DFT results

Compound; System; Functional; Result
clean GaP(110) slab; etch step CHF3(g) → CHF2 (on 1 P) + F (on 1 Ga) (CHF3 breaking its C-F bond), A = 1.25 nm² per surface cell; r2SCAN+rVV10; "Bader atomic charge of the reacting gallium atom in the transition-state structure 1.10 e; Bader atomic charge of the reacting carbon atom in the transition-state structure 1.63 e; Bader atomic charge of the reacting fluorine atom in the transition-state structure -0.69 e"
adsorbate-free GaN(10-10); "reaction GeH4(g) → GeH3* + H* (dissociative adsorption; GeH3 goes to the N atom and H to the Ga atom) at two top atoms that face each other across a trough (bare Ga and bare N), lateral cell area of 1.32 nm²"; r2SCAN+rVV10; "q_B(reacting Ga, TS) 1.56 e; q_B(reacting N, TS) -1.58 e; q_B(reacting Ge, TS) 1.47 e; q_B(reacting H, TS) -0.43 e"